First-principles data

Co3B(1 0 0) slab (Pnma, no. 62), 5.1 Å film | r²SCAN | average nearest-neighbor distance 1.999 Å | height difference between the highest and lowest nuclei in the film 4.469 Å | minimum nearest-neighbour distance 1.938 Å
Y3PS2(11-20) slab (P-3m1, no. 164), 3.9 Å film | r²SCAN | average nearest-neighbor distance 2.614 Å | height difference between the highest and lowest nuclei in the film 2.232 Å | minimum nearest-neighbour distance 2.594 Å